Calculated properties

compound & case & theory & result \\
\hline
free pair of neutral rhodium and mercury atoms & lowest-energy electronic state found & scalar-relativistic r²SCAN & highest occupied orbital energy (1.5 Å apart) -4.38 eV; highest occupied orbital energy (1.6 Å apart) -4.33 eV; highest occupied orbital energy (1.8 Å apart) -4.01 eV; highest occupied orbital energy (2 Å apart) -3.57 eV; highest occupied orbital energy (2.2 Å apart) -3.90 eV; highest occupied orbital energy (2.4 Å apart) -4.00 eV \\
gaseous Hf(NHtBu)(NMe2)3 & - & PBE0-D3(BJ) & shortest Hf-N distance (centre to ligand) 2.032 Å; longest Hf-N distance (centre to ligand) 2.048 Å; intrinsic atomic orbital charge on the central Hf 1.37 e; Bader charge on the central Hf 2.45 e \\